First-principles data

[VASP (PBEsol)] niobium-doped WSe2 with a dopant concentration of 10^20.65 cm⁻³, annealed at 475 °C after growth at 1100 °C, an anion share of 0.62 and a hydrogen partial pressure of 10^−1.5 bar: base-10 logarithm of the hole concentration per cm³ = 20.65, thermal ionisation energy of the acceptor = 0.0789 eV, common logarithm of the solubility per cubic centimeter = 21.23, solute supersaturation Δμ = -0.415 eV
[r2SCAN+rVV10] Be2Ga5AlI12 [P21]: mean atomic volume = 36.0 Å³ per atom
[our DFT code (PBEsol)] Al2O3: α-Al2O3 with 2 N added and 1 O removed, in charge state −2, structure 3e5bd8: relative energy (starting structure = 0) = -0.05 eV
[r2SCAN+U] sodium ferrate(V) [I-42m]: density = 2.68 g/cc
[PBEsol against the same mixture] Ba2Pd2In [C2/c], compare: mixture: E(compound) − E(competing-phase mixture) in PBEsol = -22 meV atom⁻¹
[DFT-PBEsol] Sr2Ir2I [P-6m2] (remark: the magnetic order is undecided): magnetic moment = 0.06 μB per atom
[DFT-r2SCAN] AcInGe(101) surface [I41md]: surface energy γ = 0.74 J m-2
[DFT-PBEsol] YAgSi [Pnma]: magnetic moment = 0.00 μB per atom
[DFT-r2SCAN] LaNiBi2 [P4/nmm]: mean atomic volume = 26.3 Å³ per atom
[DFT-r2SCAN] NaHf4P5 [P63/mmc]: computed energy gap = 0.00 eV
[DFT-PBE] Ni5S8 [F-43m]: density = 4.32 g/cc, formation energy ΔE_cp relative to the most competing phases = 40 meV atom⁻¹, cohesive energy per atom = 4.02 eV/atom, density of states at the Fermi energy = 0.48 per eV per atom
[DFT-PBE] Pt2BeZn(110) surface [Fm-3m]: work function φ = 5.08 eV
[DFT-PBE] Li5Pt2 [Cmmm], (130) surface (remark: perhaps lowered by a distortion): surface energy γ = 0.59 J m-2
[DFT-HSE06] Be4GaSbTe4 [Imm2]: computed minimum direct energy gap = 1.95 eV
[an optimally tuned hybrid with spin-orbit coupling] CsBr2F [P-6m2]: computed energy gap = 5.25 eV
[r2SCAN+rVV10] rock-salt YTe [Fm-3m]: formation enthalpy = -1.54 eV/atom
[DFT-HSE06] Ra2ZnMoO6 [Fm-3m]: computed minimum direct energy gap = 3.66 eV
[the study of a defect (r2SCAN, against HSE06's band edges, with one trapped carrier's self-interaction removed)] aluminum antimonate [P-421m], Al-site Be (BeAl): defect formation energy E_f (E_F at midgap, most favorable chemical potentials) = 2.02 eV
[PET-MAD, in a cluster expansion on structures that the potential relaxed and DFT didn't] wolframite-type scandium tantalate, pair: Sc Ta: order–disorder T_c (MLIP cluster expansion) = 1770 K, temperature for complete loss of chemical long-range order from an MLIP cluster expansion (CE) = 1990 K, antisite fraction at 1000 K from an MLIP-based cluster expansion = 0.1 %, cluster-expansion ordering energy based on a machine-learned interatomic potential = 47 meV atom⁻¹
[DFT-r2SCAN] Na3Al2(PO4)3 [C2/c]: mean atomic volume = 11.0 Å³ per atom
[HSE06 defect energies in mass-action equilibrium] Mg-doped CuScO2 (10^20.1 cm⁻³) grown at 1100 °C with an anion share of 0.8 and a Cu share of 1: solute supersaturation Δμ = -0.0525 eV
[a learned potential, on slabs that it relaxed and DFT didn't] NdPO4 [C222]: weighted surface energy ⟨γ⟩ from the Wulff construction (slabs optimised with an ML potential, not with DFT) = 0.75 J m-2, area fraction of the dominant facet family in the Wulff shape (MLIP-relaxed slabs, no DFT relaxation) = 39 %, flatness of the Wulff construction from slabs optimized with a machine-learned interatomic potential and not with DFT = 1.07, elongation of the Wulff construction from slabs optimized with a machine learning interatomic potential but not with DFT = 2.31, ECS sphericity from MLFF-relaxed slabs without DFT relaxation = 0.79
[PET-MAD, on structures that it relaxed and DFT didn't] NdMg2Ni(010) surface [Cmcm] (remark: on (010), nearest to Mg and Ni): MLIP activation barrier E_a for dissociation of adsorbed N2 at MLIP-optimized geometries = 0.37 eV, machine-learned force field (MLFF) energy of side-by-side N2 dissociation products at MLFF-optimized geometries = -3.15 eV
[r2SCAN+rVV10] Ca2ScNbSb2 [P-4m2]: magnetic moment = 0.00 μB per atom